Calculated properties

With RPBE//r2SCAN+rVV10, we obtain for the reaction Sc(OCH3)2* + F* → Sc vacancy + ScF(OCH3)2(g) at a top Sc atom (originally bonded to 6 F) on ScF3(100) (6-fold coordinated site) (1.62 nm² cell) (remark: not checked against measurements; includes a rearrangement of the surface; the vacancy's form may be peculiar to r2SCAN+rVV10) an E_des of the etch product of 3.87 eV.
With PBE0-D4//rev-vdW-DF2, we obtain for solid Gd(C12H22NO2)3 (C12H22NO2 has SMILES CCC(C=C([O-])C(C)(C)C)=NCCOC) (molecular crystal, space group P-1, 2 formula units per primitive cell, hypothetical packing copied from the Nd analogue) (remark: the same calculation in rev-vdW-DF2 missed its lab check on differences between like compounds; melting and decomposition are ignored; this method overstates metal-organics' vapor pressures, on average over tenfold) a log10 VP (Pa, 25 °C) of -5.8, a log10 VP (Pa, 225 °C) of 4.3, a log10 VP (Pa, 275 °C) of 5.6, a log10 VP (Pa, 325 °C) of 6.8 and a sublimation temperature T_sub at a vapour pressure of 1 mmHg of 435 K.
Calculations on an O atom (bonded to 3 In and 1 Ga; 3.13 Å from the defect) at an O vacancy holding two H (charge +2; as one H on metal and a hydroxyl; the missing O was bonded to 1 In and 2 Ga; nearest metals Ga at 1.8 Å, Ga at 1.9 Å, In at 2.3 Å, Ga at 3.1 Å and Ga at 3.3 Å) in a-InGaO (In:Ga = 1:5) with HSE06 on r2SCAN geometries (remark: such values missed their lab check; a learned potential made the glass) yield a C_Q(¹⁷O) of 2.52 MHz.
With rev-vdW-DF2, we obtain for the elementary step SiH2Cl2* → SiH2Cl* + Cl* on the Cl-precovered (8.9 per nm²) Si-terminated Mo3Si(110) surface (1.35 nm² cell) (remark: not checked against measurements; it may split as it lands; the layer rearranges into a higher form than its reference, and a lower one may exist) a reaction energy for separately adsorbed reactants and products of 1.92 eV.
Calculations on an As-on-Ga antisite complexed with Ga-site Be in ZB GaAs (charge 0, Cs symmetry, local vibrational mode: the highest of 3) with PBEsol at r2SCAN's lattice yield a harmonic mode frequency ω (64-site supercell, Brillouin zone sampled at one point) of 474 1/cm.
With rev-vdW-DF2, we obtain for one palladium atom incorporated on the silicon sublattice in the outermost plane of the silicon-terminated (111) face of NiSi2 a perpendicular height of palladium measured from the outermost atoms of the clean surface of -0.01 Å, a Pd off-centering distance of 0.01 Å, a Pd–Ni nearest-neighbour distance of 2.49 Å, a Pd–Si nearest-neighbour distance of 2.54 Å, a QTAIM charge of Pd of -0.36 e and a Δr_max (host atoms) of 0.17 Å.
With r2SCAN, we obtain for an extra Li atom in amorphous ZrB2 (relaxed from the largest voids, mean over sites) (remark: a learned potential made the glass) a Bader partial charge of lithium at rest, not at the saddle point of 0.80 e, a V_B(Li), relaxed site of 2.8 Å^3, a Li magnetic moment at the energy minimum of 0 μB and a first-neighbour distance of the Li atom at its local energy minimum of 2.08 Å.
Calculations on the reaction Pt(CH3)3(Cp)* → Pt(CH3)3* + (Cp)* on Si-terminated PtSi(011) (axes b < a < c) precovered with 5.7 I per nm² (1.58 nm² cell) with rev-vdW-DF2 (remark: the surface itself rearranges; the layer rearranges into a higher form than its reference, and a lower one may exist) yield a Pt-C bond length in the transition state (breaking bond) of 3.94 Å, a ν‡ (magnitude of the imaginary frequency, fixed slab) of 35 1/cm, a q_Bader(ads) at the TS of -0.30 e and a ZPE difference between transition state and initial state of -0.01 eV.